HSE06 hybrid DFT run on ordered Hf0.5Zr0.5O2 [Pc, no. 7], nearest-neighbor La_Zr–W_Hf pair, polar orthorhombic phase, Hf and Zr in alternate (001) planes, charge -3, spin 1, about C1 symmetry, nucleus: W with 6 O at 2.07 to 2.29 Å and 1 Zr at 2.85 Å, part of the defect and with the most spin (remark: transition-metal guests' couplings missed their lab check; the orbital term is left out, and may be large; the isotropic part lacks core polarization; in a test radical the isotropic part was over 25% off the all-electron value) finished: axial ¹⁸³W hyperfine coupling b (A∥ = a + 2b) = -3.82 MHz
DD-PBE0 on HSE06 geometries run on monoclinic hafnia, nearest-neighbor Sr_Hf–W_Hf pair, charge -2, spin 1, about C1 symmetry, nucleus: W with 7 O at 1.95 to 2.24 Å, part of the defect and with the most spin (remark: transition-metal guests' couplings missed their lab check; the orbital term is left out, and may be large; the isotropic part lacks core polarization) finished: axial ¹⁸³W hyperfine coupling b (A∥ = a + 2b) = 10.1 MHz